DFT results

Q: What does HSE06 on r2SCAN geometries give for an O atom (neighbours Zn at 1.95 Å (which has 4 O), Ga at 1.95 Å (5 O), In at 2.15 Å (5 O), Zn at 2.22 Å (4 O); 2.44 Å from the defect) at interstitial H (charge 0; as H on metal; nearest metals Zn at 1.6 Å, In at 2.0 Å, Zn at 2.5 Å, Zn at 2.7 Å and Ga at 3.0 Å) in InGaZnO4 (amorphous) (remark: a learned potential made the glass; the structure isn't a minimum in HSE06; this form is never the stable one in HSE06)?
A: The s-projected atomic spin population (PAW sphere) is 0.005 electrons and the l = 1 projected spin population in the atom's PAW augmentation sphere is 0.107 electrons.

Task: estimate the HSE06 on r2SCAN geometries result for a Ga atom (neighbours O at 1.79, 1.81, 1.81 and 1.97 Å; nearest metal Ga at 2.84 Å; 2.7 Å from the defect) at interstitial H (charge 0; as unbonded H; nearest metals Ga at 2.4 Å, Ga at 2.7 Å, Ga at 2.8 Å, Ga at 2.9 Å and Ga at 3.0 Å) in Ga2O3 (amorphous) (remark: a learned potential made the glass; this form is never the stable one in HSE06).
Answer: s-projected atomic spin population (PAW sphere) -0.001 electrons, l = 1 projected spin population in the atom's PAW augmentation sphere -0.002 electrons and atomic d spin population ρd within the PAW radius 0.000 electrons

Q: What does HSE06 on r2SCAN geometries give for a Ga atom (neighbours O at 1.85, 1.86 and 1.87 Å; nearest metal Zn at 2.74 Å; 2.48 Å from the defect) with the most spin in its sphere at an O vacancy holding one H (charge 0; as H on metal; the missing O was bonded to 3 Ga; nearest metals Ga at 1.9 Å, Ga at 1.9 Å, Ga at 2.5 Å, Ga at 3.3 Å and Ga at 3.3 Å) in amorphous In-Ga-Zn oxide (In:Ga:Zn = 1:3:2) (remark: a learned potential made the glass; this form is never the stable one in HSE06)?
A: The s-projected atomic spin population (PAW sphere) is 0.094 electrons, the l = 1 projected spin population in the atom's PAW augmentation sphere is 0.102 electrons and the atomic d spin population ρd within the PAW radius is 0.014 electrons.

Q: What does r2SCAN meta-GGA give for an In atom (neighbours O at 2.01, 2.02, 2.11 and 2.16 Å; nearest metal Ga at 3.34 Å; 4.11 Å from the defect) at an O vacancy (charge +1; the missing O was bonded to 1 In and 2 Ga; nearest metals Ga at 1.7 Å, In at 2.1 Å, Ga at 2.3 Å, Ga at 3.2 Å and Ga at 3.7 Å) in non-crystalline In–Ga–Zn oxide with [In]:[Ga]:[Zn] = 2:3:1 (remark: a learned potential made the glass; this form is never the stable one in HSE06)?
A: The s-projected atomic spin population (PAW sphere) is 0.002 electrons, the l = 1 projected spin population in the atom's PAW augmentation sphere is 0.001 electrons and the atomic d spin population ρd within the PAW radius is 0.000 electrons.

Q: What does r2SCAN meta-GGA give for an O atom (neighbours Zn at 1.96 Å (which has 3 O), Zn at 1.96 Å (4 O), Zn at 1.98 Å (4 O), Zn at 2.14 Å (5 O); 3.2 Å from the defect) at an O vacancy holding one H (charge 0; as H on metal; the missing O was bonded to 1 In, 1 Ga and 2 Zn; nearest metals Zn at 1.7 Å, Zn at 1.9 Å, Ga at 2.2 Å, In at 2.3 Å and Zn at 2.8 Å) in amorphous In-Ga-Zn oxide (In:Ga:Zn = 1:3:6) (remark: a learned potential made the glass; it may ionize in a larger cell; this form is never the stable one in HSE06)?
A: The s-projected atomic spin population (PAW sphere) is 0.008 electrons and the l = 1 projected spin population in the atom's PAW augmentation sphere is 0.046 electrons.

Q: What does LAK on r2SCAN geometries give for a Ga atom (neighbours O at 1.84, 1.88, 1.99, 1.99 and 2.05 Å; nearest metal Ga at 2.78 Å; 4.8 Å from the defect) at an O vacancy (charge +1; the missing O was bonded to 3 Ga; nearest metals Ga at 1.8 Å, Ga at 1.8 Å, Ga at 2.0 Å, Ga at 3.3 Å and Ga at 3.5 Å) in non-crystalline In-Ga oxide of metal composition In:Ga = 1:5 (remark: a learned potential made the glass; this form is never the stable one in HSE06)?
A: The s-projected atomic spin population (PAW sphere) is 0.002 electrons, the l = 1 projected spin population in the atom's PAW augmentation sphere is 0.003 electrons and the atomic d spin population ρd within the PAW radius is 0.002 electrons.

Task: estimate the r2SCAN meta-GGA result for a Zn atom (neighbours O at 1.93, 1.97 and 2.03 Å; nearest metal Ga at 2.77 Å; 1.91 Å from the defect) at an O vacancy (charge +1; the missing O was bonded to 2 Ga and 2 Zn; nearest metals Ga at 1.9 Å, Zn at 1.9 Å, Zn at 2.5 Å, Zn at 3.0 Å and Ga at 3.1 Å) in non-crystalline Ga-Zn oxide of metal composition Ga:Zn = 1:1 (remark: a learned potential made the glass; this form is never the stable one in HSE06).
Answer: s-projected atomic spin population (PAW sphere) 0.029 electrons, l = 1 projected spin population in the atom's PAW augmentation sphere 0.026 electrons and atomic d spin population ρd within the PAW radius 0.007 electrons

Q: What does HSE06 on r2SCAN geometries give for a Ga atom (neighbours O at 1.88, 1.89 and 1.93 Å; nearest metal Zn at 2.98 Å; 1.85 Å from the defect) with the most spin in its sphere at an O vacancy (charge +1; the missing O was bonded to 1 In and 3 Ga; nearest metals Ga at 1.8 Å, Ga at 2.1 Å, Ga at 2.5 Å, In at 2.5 Å and Ga at 3.2 Å) in non-crystalline In–Ga–Zn oxide with [In]:[Ga]:[Zn] = 1:4:1 (remark: a learned potential made the glass; this form is never the stable one in HSE06)?
A: The s-projected atomic spin population (PAW sphere) is 0.178 electrons, the l = 1 projected spin population in the atom's PAW augmentation sphere is 0.133 electrons and the atomic d spin population ρd within the PAW radius is 0.003 electrons.

Task: estimate the r2SCAN meta-GGA result for an O atom (neighbours Ga at 1.83 Å (which has 4 O), Ga at 1.87 Å (3 O), Ga at 1.92 Å (4 O); 3.03 Å from the defect) at an O vacancy (charge +1; the missing O was bonded to 2 In and 2 Ga; nearest metals Ga at 1.8 Å, In at 2.1 Å, In at 2.2 Å, Ga at 2.5 Å and Ga at 3.8 Å) in non-crystalline In-Ga oxide of metal composition In:Ga = 1:2 (remark: a learned potential made the glass; this form is never the stable one in HSE06).
Answer: s-projected atomic spin population (PAW sphere) 0.004 electrons and l = 1 projected spin population in the atom's PAW augmentation sphere 0.073 electrons

Q: What does LAK on r2SCAN geometries give for a Ga atom (neighbours O at 1.81, 1.86, 1.88 and 1.93 Å; nearest metal Zn at 2.93 Å; 4.47 Å from the defect) at an O vacancy (charge +1; the missing O was bonded to 3 Ga; nearest metals Ga at 1.9 Å, Ga at 2.1 Å, Ga at 2.2 Å, Zn at 2.9 Å and Ga at 3.0 Å) in non-crystalline Ga-Zn oxide of metal composition Ga:Zn = 5:1 (remark: a learned potential made the glass; it may ionize in a larger cell; this form is never the stable one in HSE06)?
A: The s-projected atomic spin population (PAW sphere) is 0.008 electrons, the l = 1 projected spin population in the atom's PAW augmentation sphere is 0.005 electrons and the atomic d spin population ρd within the PAW radius is 0.001 electrons.

Q: What does HSE06 on r2SCAN geometries give for a Zn atom (neighbours O at 1.90, 1.92 and 1.95 Å; H at 1.78 Å; nearest metal Zn at 2.76 Å; 1.78 Å from the defect) at interstitial H (charge 0; as H on metal; nearest metals Zn at 1.7 Å, Zn at 1.8 Å, In at 2.8 Å, Zn at 2.9 Å and Zn at 3.3 Å) in amorphous In-Zn oxide (In:Zn = 1:2) (remark: a learned potential made the glass; the structure isn't a minimum in HSE06; this form is never the stable one in HSE06)?
A: The s-projected atomic spin population (PAW sphere) is -0.007 electrons, the l = 1 projected spin population in the atom's PAW augmentation sphere is 0.012 electrons and the atomic d spin population ρd within the PAW radius is 0.040 electrons.

Q: What does HSE06 on r2SCAN geometries give for an O atom (neighbours Ga at 1.81 Å (which has 3 O), In at 2.10 Å (6 O), In at 2.25 Å (6 O); 2.85 Å from the defect) at an O vacancy (charge +1; the missing O was bonded to 1 Ga and 3 Zn; nearest metals Ga at 1.8 Å, Zn at 2.1 Å, Zn at 2.2 Å, Zn at 2.2 Å and In at 2.9 Å) in non-crystalline In–Ga–Zn oxide with [In]:[Ga]:[Zn] = 1:1:2 (remark: a learned potential made the glass; it may ionize in a larger cell; this form is never the stable one in HSE06)?
A: The s-projected atomic spin population (PAW sphere) is 0.006 electrons and the l = 1 projected spin population in the atom's PAW augmentation sphere is 0.055 electrons.